Simulation summary

Rh(PF3)2_ads on rhodium (100)
functional: optB88-vdW//rev-vdW-DF2
remark: the same calculation in rev-vdW-DF2 missed its lab check; a ligand is bound by another atom than usual
formation energy ΔEf with respect to solid rhodium and gaseous HF, PH3 and H2: -5.73 eV

interstitial C near the interface of SiO2 on the polar faces of 4H-SiC (model 3), 1.9 Å into the 4H-SiC from interface 1, the Si face, (0001), of 4H-SiC against SiO2, bonded to 1 C + 2 Si at charge +2, bonded to 4 Si at charge -2, Fermi level at the VBM of 4H-SiC, against graphite
functional: HISS
remark: one site in one model; its depth differs with its charge; not checked against measurements
ΔHf (q = +2): 3.58 eV
ΔHf (q = +1): 4.35 eV

interstitial Ga near the interface of amorphous SiO2 on amorphous InGaZnO4 (model 2), 2.3 Å into the amorphous SiO2 from interface 2, bonded to 4 O at charge +3, bonded to 1 O at charge +1, Fermi level at the VBM of amorphous InGaZnO4, against α-Ga
functional: DFT-r2SCAN
remark: one site in one model; its depth differs with its charge; not checked against measurements
ΔHf (q = +2): -2.51 eV

adsorbed SiHCH3 on Si/Ti-terminated Ti5Si3(0001)
functional: optB88-vdW//rev-vdW-DF2
remark: the same calculation in rev-vdW-DF2 missed its lab check; the program warned about an electronic state
formation energy referenced to gas-phase CH4, SiH4 and H2: -1.05 eV

CH2CH2OH adsorbed on Ir(111) precovered with 2.9 CH2CHCH2 per nm², 1.03 nm² cell
functional: r²SCAN+rVV10//rev-vdW-DF2
remark: the same calculation in rev-vdW-DF2 missed its lab check on clean surfaces
formation energy referenced to gas-phase CH4, H2O and H2: 1.56 eV
change in E_ads with respect to the pristine surface (positive = less strongly bound): 0.45 eV

O vacancy in the interfacial region between HfO2 and the Ga-terminated GaAs(001) substrate, 3.5 Å into the amorphous HfO2 from interface 2, the lower cation-terminated (001) face of GaAs against HfO2, at a site bonded to 2 Hf, Fermi level at the VBM of GaAs, against O2 molecules
functional: HISS
remark: one site in one model; includes a wider rearrangement of the stack; the defect moves or rebonds away from this site; a lower structure may be missing; not checked against measurements
ΔHf (q = +2): 1.78 eV

N2 interstitial in amorphous Ga-Zn oxide with a cation ratio of Ga:Zn = 1:2, void-adjacent site average, EF = E_CBM, vs. N2(g)
functional: HISS
remark: a learned potential made the glass; not checked against measurements; without dispersion
charged-state formation energy (q = 0): 0.48 eV

Hf(NH2)Cp2Cl2 adsorbed on Hf/N-terminated HfN(100)
functional: rev-vdW-DF2
remark: this method missed its lab check; an adsorbate's ring lies on the surface, and has nearly left its metal
formation energy with Hf(s), CH4(g), HCl(g), NH3(g) and H2(g) as reference species: 3.06 eV

Si vacancy near the SiO2/Si(001) interface (model 3), in Si, 2.0 Å from interface 2, site coordinated by 4 Si, EF at the Si VBM, chemical potential referenced to Si
functional: DFT-r2SCAN
remark: one site in one model; a nearby site is lower; a lower state of another sort isn't counted; not checked against measurements
ΔHf (q = +2): 4.55 eV

SiH3SiHSiH3 adsorbed on Si-terminated MnP-structured RhSi(011) (b < a < c) precovered with 12.6 Si nm⁻², slab cell with a surface area of 1.58 nm²
functional: RPBE//rev-vdW-DF2
remark: the same calculation in rev-vdW-DF2 missed its lab check on clean surfaces; the search may have missed a lower arrangement of the layer
formation energy relative to SiH4(g) and H2(g): -0.07 eV

SiH3 on tetragonal MoSi2(112), Si-terminated, precovered with CH3 (6.5 nm⁻²), slab cell with a surface area of 1.24 nm²
functional: optB88-vdW//rev-vdW-DF2
remark: the same calculation in rev-vdW-DF2 missed its lab check on clean surfaces; the surface itself rearranges; the layer has a lower arrangement that the search missed; may include a further rebuilding of the surface
formation energy relative to SiH4(g) and H2(g): -0.29 eV
change in E_ads with respect to the pristine surface (positive = less strongly bound): 0.51 eV

CH2CH2NCH2 on the Al-terminated (10-11) surface of Ni2Al3
functional: rev-vdW-DF2
remark: this method missed its lab check
formation energy referenced to gas-phase CH4, NH3 and H2: 1.65 eV